Simulation summary

Task: estimate the GGA-PBEsol result for randomly placed Mg atoms on Al sites in RhAl in Pm-3m (11.8 per 100 lattice sites, or 24% of the Al sites).
Answer: minimum Mg–Mg nearest-neighbor distance 2.95 Å, smallest separation between any magnesium atom and its nearest aluminum neighbour 2.96 Å, smallest separation between any magnesium atom and its nearest rhodium neighbour 2.56 Å, minimum Al–Al nearest-neighbor distance 2.98 Å, smallest separation between any aluminum atom and its nearest rhodium neighbour 2.50 Å and minimum Rh–Rh nearest-neighbor distance 2.87 Å

Q: What does harmonic transition-state theory on rev-vdW-DF2 give for the reaction SiH4* → SiH3* + H* on Si-terminated NiSi2(111) precovered with 7.8 CO per nm² (1.15 nm² cell) (remark: this method missed its lab check on clean surfaces' barriers; the layer has a lower arrangement that the search missed; counts from the reactant's rearranged layer; the top may be too high, as its layer is in a higher form than the reactant's; the layer is metastable; only an estimate, as no saddle converged)?
A: The decadic logarithm of the reactive sticking coefficient at 300 °C in the absence of blocking by the layer is -5.3.

Q: What does r²SCAN+rVV10 give for the ligand transfer F* + Ga(CH3)3 → CH3* + GaF(CH3)2, which hands CH3 to a top La atom (originally bonded to 9 F) on LaF3(0001) facet (simulation cell with a 1.33 nm² cross-section parallel to the surface) (remark: not checked against measurements; the ligand ends on another atom)?
A: The E_rxn, isolated reactants to isolated products is 1.63 eV and the desorption energy (E_des) of the gas-phase product is 1.08 eV.

Q: What does LAK on r²SCAN geometries give for a Ga atom (bonded to 3 O and 1 H; to 4 O without the defect; 1.73 Å from the defect) at an O vacancy holding two H (charge 0; as two H on metals; the missing O was bonded to 3 Ga; nearest metals Ga at 1.8 Å, Ga at 2.1 Å, Ga at 2.2 Å, Zn at 3.4 Å and Ga at 3.5 Å) in a-Ga-Zn-O (cation ratio Ga:Zn = 2:1) (remark: such values missed their lab check; a learned potential made the glass)?
A: The C_Q (e²qQ/h) of ⁷¹Ga is 28.0 MHz.

Q: What does HSE06 ΔSCF on r²SCAN geometries give for Cd on Ga's site next to N on P's site in zinc-blende GaP in F-43m (charge -1, atom: Cd with 1 N at 2.31 Å and 3 P at 2.53 Å, part of the defect) (remark: such values missed their lab check, which had only other elements; one k-point can split like atoms by about 0.3 eV)?
A: The Cd 3d binding energy minus that of cadmium substituting for gallium in charge state -1 is 0.18 eV.

Q: What does G0W0@ωB97X-D3(BJ)//ωB97X-D3(BJ) give for gaseous GaClI2 (name: chlorodiiodogallium)?
A: The negative of the energy of occupied level 1 relative to vacuum, counted from the highest, degenerate levels grouped is 10.1 eV.

Q: What does GGA-PBEsol give for the band of the O-H stretch of OH bonded to Si (the higher in wavenumber of 2 such; one mode per cell) at the reacting site after the step O-HfCl3* + Me2NNH2 → O-HfCl2(NHNMe2)* + HCl (earlier: HfCl4 binds at O-H and loses Cl as HCl) on α-cristobalite SiO2(101) surface with 4.9 single silanol groups per nm² (cell covering 1.6 square nanometres) (remark: such values missed their lab check in r2SCAN+rVV10; the product may have lower forms)?
A: The ω_harm is 3743 1/cm.

Q: What does HSE06 on r²SCAN+rVV10 geometries give for B/Lu co-doped rocksalt AlN with 4.17% B and 4.17% Lu on the cation sites (fully relaxed Al44B2Lu2N48 supercell, one special quasi-random structure) (remark: the same calculation in r2SCAN+rVV10 missed its lab check)?
A: The energy above the wurtzite phase is 334.0 meV per formula unit.

Q: What does HISS give for a Nb_Zr center in m-ZrO2 (net magnetization 0 μB (q = +1), 1 μB (q = 0)) (remark: the host also self-traps holes; such values missed their lab check)?
A: The emission linewidth at 0 K for hole capture by the 0 charge state is 0.61 eV.

Task: estimate the HSE06 on r²SCAN+rVV10 geometries result for a 4-layer stack of WSi2N4 in AbBcBbA BcCaCcB CaAbAaC BcCaCcB stacking (stacking order: bottom → top, anions: uppercase) (remark: not checked against measurements).
Answer: average electrostatic potential at the atoms of layer 2 relative to those of layer 1 (layers numbered from the bottom) 130.9 mV, average electrostatic potential at the atoms of layer 3 relative to those of layer 2 (layers numbered from the bottom) 126.7 mV and average electrostatic potential at the atoms of layer 4 relative to those of layer 3 (layers numbered from the bottom) -127.7 mV

Task: estimate the r²SCAN+rVV10 result for the reaction Si-C + HCl → Si-Cl + H-C of one molecule with one Si-C bond in amorphous silicon oxycarbide with 9% C and no H (modelled as Si42C10O64) (at one 1.89 Å bond picked as typical, with the attacked Si bonded to 2 O and 2 C, and the leaving C to 4 Si at angles of 84°, 103° and 112° to the bond, with the molecule beside it, before it reacts) (remark: the glass is a bond-switching model).
Answer: partial charge of the attacked silicon from Bader analysis 3.03 e, leaving C Bader charge -2.69 e, net Bader charge on the reacting molecule's Cl -0.41 e and Bader charge on the transferred H atom 0.40 e

Task: estimate the rev-vdW-DF2 result for an ordered monolayer of the amine C8H19N (R-NH2 → RNH2*, R = octyl) on bare rutile GeO2(110) (3.74 molecules per nm², 2 per cell) (remark: sensitive to the slab's thickness).
Answer: number of gauche defects in the chains 0 per cell, average number of molecule–surface bonds 1 per molecule and mean bonding distance between nitrogen in the molecule and germanium in the surface 2.12 Å

Q: What does r²SCAN on HSE06 geometries give for Pt on Si's site in 4H-SiC in P63mc (4H polytype, charge -2, spin 1, on the hexagonal site of Si, about C3v symmetry, nucleus: Si with 4 C at 1.82 to 1.91 Å, 3.1 Å from the atom with the most spin, mean of 3 alike) (remark: the ground state is unsure)?
A: The spin density integrated over the atom's Voronoi cell is 0.006 electrons.

Q: What does RPBE on r²SCAN geometries give for Pt on N's site in NbN in P-6m2 (remark: not checked against measurements)?
A: The dissolution energy of Pt with bulk Pt and N2 as reference states is 8.23 eV.

Task: estimate the LAK on r²SCAN geometries result for a Ga atom (bonded to 4 O; 3.60 Å from the defect) at an O vacancy with one H 2.4 Å away (charge -1; as H on metal; the missing O was bonded to 2 Ga and 1 Zn; the metals nearest to the vacant site are Zn at 1.4 Å, Ga at 1.4 Å, Ga at 2.0 Å, Zn at 3.4 Å and Zn at 3.7 Å) in amorphous InGaZnO4 (cooled at 3 K/ps) (remark: such values missed their lab check; a learned potential made the glass; it may ionize in a larger cell; metals trap two of the electrons, and in HSE06 such forms are almost never as stable as charge +1).
Answer: C_Q (e²qQ/h) of ⁷¹Ga 30.2 MHz

Task: estimate the PBEsol on HSE06 geometries result for the Ge_Al–O_N complex in wurtzite AlN in No. 186 (charge +1, spin 1/2, about Cs symmetry, nucleus: Al with 4 N at 1.87 to 1.90 Å, 3.09 Å from the atom with the most spin, mean of 2 alike) (remark: this charge is never the stable one).
Answer: spin density integrated over the atom's Voronoi cell 0.013 electrons

Task: estimate the rev-vdW-DF2 result for the reaction Al(iPr-amd)(CH3)* → Al(iPr-amd)* + CH3* on Al-terminated NiAl(100) (iPr-amd: N,N'-diisopropylacetamidinate) (remark: this method missed its lab check; a much lower path may exist).
Answer: activation barrier relative to the adsorbed reactant 1.14 eV

Task: estimate the r²SCAN on HSE06 geometries result for the Al_Y–Si_Y complex in cubic Y2O3 (charge 0, spin 1/2, on the Y site with 6 O at a mean 2.28 Å and the Y site with 6 O at a mean 2.28 Å, about C1 symmetry, nucleus: Y with 6 O at 2.20 to 2.72 Å, with the most spin) (remark: hardly checked against measurements for such a metal; this charge is never the stable one; the orbital term is left out, and may be large; the isotropic part lacks core polarization).
Answer: A_iso(⁸⁹Y) -87.7 MHz and anisotropic ⁸⁹Y hyperfine parameter b (A∥ = a + 2b) -4.83 MHz

Q: What does CCSD(T)//ωB97X-D3(BJ) give for the homogeneous gas reaction in which TiF4 and In(CH3)3 swap ligands to yield Ti(CH3)F3 and In(CH3)2F (remark: not checked against measurements)?
A: The ΔrH(298 K) is 65.9 kJ/mol.

Task: estimate the rev-vdW-DF2 result for the reaction Ru(hfac)2(CO)2(g) + 11 HCHO(g) → Ru(s) + 3 C2H4(g) + 17 CO(g) + 12 HF(g) (hfac: hexafluoroacetylacetonate) (remark: this method missed its lab check, putting depositions too far uphill).
Answer: reaction energy (electronic) 5.05 eV, Gibbs reaction energy at 200 °C, all gases at 1 bar each -10.66 eV, Gibbs reaction energy at 300 °C, all gases at 1 bar each -13.72 eV and Gibbs reaction energy at 400 °C, all gases at 1 bar each -16.76 eV

Task: estimate the HSE result for an O vacancy with added H and F near the interface of GeO2 on Ge(001) (0.4 Å into the a-GeO2 from interface 1) (remark: one site in one model; shallow levels aren't counted).
Answer: thermodynamically stable charge state with the Fermi level at the Ge valence band maximum 2 e and defect charge state with the Fermi level at the Ge conduction band edge 0.00 e

Q: What does HISS give for a vanadium atom occupying a La lattice site in hexagonal La2O3 (net magnetization 2 μB (q = 0), 3 μB (q = -1))?
A: The offset ΔQ of the potential energy curve minima for charge states 0 and -1 is 6.82 amu^½ Å and the maximum atomic displacement between charge states 0 and -1 is 0.81 Å.

Task: estimate the harmonic transition-state theory on rev-vdW-DF2 result for the reaction CH3CH(CH3)OH* → CH3CH(CH2)OH* + H* on Mo(110) precovered with 5.3 I per nm² (1.12 nm² cell) (remark: this method missed its lab check on clean surfaces' barriers; the barrier may be too high, as the path starts above the reactants' lowest state; may be too fast, as any rise to the separated fragments isn't counted).
Answer: decadic logarithm of the forward rate coefficient in s⁻¹ at 200 °C 1.6, decadic logarithm of the forward rate coefficient in s⁻¹ at 300 °C 3.4, decadic logarithm of the forward rate coefficient in s⁻¹ at 400 °C 4.7 and decadic logarithm of the reactive sticking coefficient at 300 °C in the absence of blocking by the layer -7.8

Q: What does ωB97X-D3(BJ) give for an intermediate of the gas-phase ligand exchange Ta(N(CH3)2)5 + SiH2Cl2 → TaH(N(CH3)2)4 + SiHCl2N(CH3)2 (in the singlet state, with the new bonds and those yet to be cleaved)?
A: The Si–N distance (bond formed in the reaction) is 1.81 Å and the Mayer bond order of the new Si–N bond made by the reaction is 0.88.

Task: estimate the r²SCAN result for the Bi_Ge–Si_Ge complex in diamond-cubic Ge (at the measured lattice, charge +1, atom: Bi with 1 Si at 2.64 Å and 3 Ge at 2.69 Å, part of the defect).
Answer: ground-state Bader charge of Bi -0.02 e

Q: What does ωB97X-D3(BJ) give for the transition state for the gas-phase protolysis reaction SiH(CH3)3 + CH3SH → SiH(CH3)2(SCH3) + CH4 (singlet-state reaction)?
A: The absolute frequency of the imaginary mode is 1074 1/cm, the bond length d_Si–H of the additional bond between the two reacting species is 1.80 Å, the bond order (Mayer) of the additional Si···H bonding interaction between the reactants is 0.18 and the Hirshfeld fragment charge (first reactant) is 0.15 e.

Task: estimate the PBEsol on HSE06 geometries result for the Hf_Al–Mg_Al complex in sapphire (Al2O3) (charge +1, spin 1/2, about C1 symmetry, nucleus: Al with 6 O at 1.81 to 2.00 Å, 1.84 Å from the atom with the most spin).
Answer: e²qQ/h of ²⁷Al -3.91 MHz and spin density integrated over the atom's Voronoi cell -0.004 electrons

Q: What does PBE0-D3(BJ)//ωB97X-D3(BJ) give for the gas-phase dissociative electron attachment e⁻ + MgH(NEt2) → Mg(NEt2)⁻ + H (remark: not checked against measurements)?
A: The thermodynamic threshold energy at 0 K is 1.83 eV.

Task: estimate the r²SCAN on HSE06 geometries result for the Ti_Hf–v_O complex in ferroelectric orthorhombic HfO2 (charge -2, spin 1, on the O site with 4 Hf at a mean 2.18 Å, about C1 symmetry, nucleus: Ti with 6 O at 2.19 to 2.36 Å, part of the defect and with the most spin) (remark: not checked against measurements; the electron may be partly the host's own).
Answer: ⁴⁷Ti quadrupolar coupling constant -26.1 MHz

Q: What does optB86b-vdW on r²SCAN geometries give for a Zr_Si center in Ni2Si in No. 62 (rich limits from the elemental reference phases or the onset of spontaneous vacancy formation, neglecting secondary compound phases) (remark: not checked against measurements)?
A: The heat of solution of bulk zirconium at the Ni-rich limit is -0.55 eV and the heat of solution of bulk zirconium at the Si-rich limit is 1.06 eV.

Q: What does r²SCAN on HSE06 geometries give for the B_Si–N_O complex in sinoite (Si2N2O) (charge +1, spin 1/2, about C1 symmetry, nucleus: N with 1 N at 1.53 Å and 1 Si at 1.75 Å, part of the defect and with the most spin) (remark: in a test radical the isotropic part was over 25% off the all-electron value)?
A: The ¹⁴N isotropic hyperfine coupling constant is 47.3 MHz and the ¹⁴N anisotropic hyperfine constant b (A∥ = a + 2b) is 42.6 MHz.

Q: What does r²SCAN give for Ta substituting for Ir at the Σ3 (112)[1-10] symmetric tilt grain boundary in CsCl-type IrAl (one solute atom per 0.88 nm²) (remark: not checked against measurements)?
A: The ΔE_seg for the lowest-energy segregation site, bulk IrAl substitutional reference (negative = attractive) is -1.06 eV.